Simulation summary

Calculations on tetragonal HfTiMnFe (space group #99) with r²SCAN yield a Ti–Fe nearest-neighbor distance of 2.60 angstrom, a Ti–Mn nearest-neighbor distance of 2.72 angstrom and a Hf–Fe nearest-neighbor distance of 2.75 angstrom.
Calculations on hexagonal MoPd5 (space group #189) with r²SCAN yield a nearest-neighbour Pd–Pd distance of 2.72 angstrom and a Mo–Pd nearest-neighbor distance of 2.73 angstrom.
With r²SCAN, we obtain for Sc5IrBi2 (space group Pnma) a Sc–Ir nearest-neighbor distance of 2.59 angstrom and a Sc–Bi nearest-neighbor distance of 3.00 angstrom.
With r²SCAN, we obtain for orthorhombic Zr2Al (space group #63) a Zr–Al nearest-neighbor distance of 2.98 angstrom.
With r²SCAN, we obtain for orthorhombic Mg3Pd2Ga3 (space group #63) a Pd–Ga nearest-neighbor distance of 2.48 angstrom, a Mg–Ga nearest-neighbor distance of 2.80 angstrom and a Mg–Pd nearest-neighbor distance of 2.82 angstrom.
Calculations on C8H24Cl4N2Pb (space group Cmc21) with r2SCAN+rVV10 yield a N–H nearest-neighbor distance of 1.02 angstrom, a H–C nearest-neighbor distance of 1.09 angstrom, a H–Cl nearest-neighbor distance of 2.15 angstrom and a Pb–Cl nearest-neighbor distance of 2.83 angstrom.
Calculations on orthorhombic Ta3W3Mo2 (space group #71) with r²SCAN yield a W–Mo nearest-neighbor distance of 2.69 angstrom and a Ta–W nearest-neighbor distance of 2.78 angstrom.
With r2SCAN+rVV10, we obtain for monoclinic Rb2Hg2SnTe4 (space group #12) a Hg–Te nearest-neighbor distance of 2.76 angstrom, a Sn–Te nearest-neighbor distance of 3.21 angstrom and a Rb–Te nearest-neighbor distance of 3.74 angstrom.
With r²SCAN, we obtain for monoclinic TiPd4Al (space group #12) a Pd–Al nearest-neighbor distance of 2.56 angstrom and a Ti–Pd nearest-neighbor distance of 2.61 angstrom.
With r²SCAN, we obtain for ZrNbAl4 (space group F-43m) a nearest-neighbour Al–Al distance of 2.60 angstrom, a Nb–Al nearest-neighbor distance of 3.05 angstrom and a Zr–Al nearest-neighbor distance of 3.05 angstrom.
Calculations on cubic RbNpO3 (space group #221) with r²SCAN yield a Np–O nearest-neighbor distance of 2.15 angstrom and a Rb–O nearest-neighbor distance of 3.05 angstrom.
Calculations on tetragonal NiRh4Pt4 (space group #139) with r²SCAN yield a nearest-neighbour Rh–Rh distance of 2.66 angstrom, a nearest-neighbour Pt–Pt distance of 2.69 angstrom and a Ni–Pt nearest-neighbor distance of 2.70 angstrom.
Calculations on trigonal Nb3Ru3Ge2Si (space group #157) with r²SCAN yield a Ru–Si nearest-neighbor distance of 2.44 angstrom, a Ru–Ge nearest-neighbor distance of 2.52 angstrom and a Nb–Si nearest-neighbor distance of 2.69 angstrom.
With r²SCAN, we obtain for rhombohedral Ba6Gd2W3O18 (space group #166) a W–O nearest-neighbor distance of 1.84 angstrom, a Gd–O nearest-neighbor distance of 2.21 angstrom and a Ba–O nearest-neighbor distance of 2.74 angstrom.
With r²SCAN, we obtain for SrCdTc2O8 (space group I-4) a Tc–O nearest-neighbor distance of 1.77 angstrom, a Cd–O nearest-neighbor distance of 2.42 angstrom and a Sr–O nearest-neighbor distance of 2.50 angstrom.
With r2SCAN+U, we obtain for LiMn2SnO6 (space group P1) a Mn–O nearest-neighbor distance of 1.85 angstrom, a Sn–O nearest-neighbor distance of 2.00 angstrom and a Li–O nearest-neighbor distance of 2.02 angstrom.